Simulation summary

[PBEsol] tetragonal vanadyl phosphate (VPO5) in P4/nmm, #129: compression modulus = 56 GPa
[LDA] monoclinic Zr2Fe2Cu in C2/c, #15: computed bandgap energy = 0.00 eV
[rev-vdW-DF2] orthorhombic HfCuGaAl in Pmmm, #47, indium substituting for gallium, site fraction 1/8 (remark: doubtful: it includes the strain energy of another functional's geometry): substitutional energy = 0.83 eV
[PBEsol] In2Al6SnSb7 in Imm2, far pair (remark: doubtful: the reference from which the result counts may be unsound): pair binding energy (negative = bound) = -0.185 eV
[MACE-MPA-0 (machine-learned potential)] rhombohedral CoNi3Cu4 in R3m, #160 (remark: without LO-TO splitting): highest Γ-point phonon frequency = 264 cm⁻¹
[PBEsol] Na2TiO3, slab cut parallel to the (001) plane, thickness t ≈ 8 Å: a = 6.459 angstrom, b = 9.913 angstrom, mean nearest-neighbour distance = 1.947 angstrom, thickness between the outermost atoms = 7.259 angstrom
[r²SCAN] monoclinic Zr2Ta2WC5 in C2/m, #12: a = 10.62 angstrom, b = 3.201 angstrom, c = 7.852 angstrom, mass density = 11.26 g/cm^3, mean nearest-neighbour distance = 2.233 angstrom, β (conventional cell) = 119.5 degrees
[PBEsol] monoclinic CaLaPdCu in Pm, #6: compression modulus = 56 GPa
[optB88-vdW] orthorhombic In3Ga3As2Sb4 in Pmm2, #25, zinc substituting for gallium (site 1 of 3), site fraction 1/6: substitutional energy = 0.52 eV
[SOGGA] tetragonal MnAu5In in P4/mmm, #123, neutral indium vacancy, simulation box of 28 atoms (remark: doubtful): spin polarization near the Fermi level = -22.75 %
[r²SCAN] Ti5WGe2Si2 in Cmmm, (100) surface, 3.5 Å film: specific surface energy = 1.82 J/m^2
[AM05] TaPdNiTe3, freestanding sheet (remark: doubtful): electronic DOS in a window of about ±0.4 eV centered on the Fermi energy = 0.452 states/eV per atom